Computed values

Bi3TeSe2 (space group P3m1), neutral Se_{Bi} (site 6 of 6), supercell size: 36 atoms, reference: pure elements
functional: PET-OMat-S+D3(BJ) (machine-learned potential)
formation energy E_f: 1.62 eV

cadmoselite (CdSe), (11-20) facet, 4.3 Å slab
functional: PBEsol
surface energy: 0.27 J/m2

MgBe2As2 (space group P-3m1)
functional: HSE06@PBE
computed width of the largest electronic gap close to EF: 0.972 eV
computed HOMO-LUMO gap: 0.972 eV

SnBiSbTe4 (space group R3m)
functional: rev-vdW-DF2
remark: doubtful: the gap is so narrow that the bands may be inverted
conduction-band effective mass: 0.10 m₀